Simulation summary

CaPbB₄C₄ (I422)
functional: optB88-vdW
formation energy: -0.08 eV per atom

CuInSn₂O₆ (R3)
functional: PBE
formation energy: -1.35 eV per atom